{"compound": "Sr2Ir3CuGe4", "space_group": "P-4m2", "method": "r²SCAN", "electrons per atom (filled shells, Ir 5d)": 8.2, "band centre from the Fermi level (filled shells, Ir 5d) [eV]": -2.86, "electrons per atom (filled shells, Cu 3d)": 9.7, "band centre from the Fermi level (filled shells, Cu 3d) [eV]": -3.40, "electrons per atom (filled shells, Ge 4s)": 1.5, "band centre from the Fermi level (filled shells, Ge 4s) [eV]": -9.20}
{"compound": "Al2Ta3Si4", "space_group": "#5", "method": "r²SCAN", "interband ε2 (3 eV)": 17, "interband ε2 (5 eV)": 20}
{"compound": "(HCl)2(Br2)", "space_group": "P-1", "method": "r²SCAN+rVV10 shifted to the HSE06 gap", "refractive index at long wavelengths": 1.86, "electronic permittivity": 3.45, "refractive index at 589 nm": 1.92, "birefringence at long wavelengths": 0.668, "birefringence at 589 nm": 0.789, "onset of direct absorption at 1 per μm [eV]": 3.79}
{"compound": "Cd2CaP2", "space_group": "#164", "method": "r²SCAN", "elastic constant (C11) [GPa]": 126, "elastic constant (C12) [GPa]": 42.0, "elastic constant (C13) [GPa]": 32.9, "elastic constant (C33) [GPa]": 98.7, "elastic constant (C44) [GPa]": 34.2, "elastic constant (C14) [GPa]": -1.2}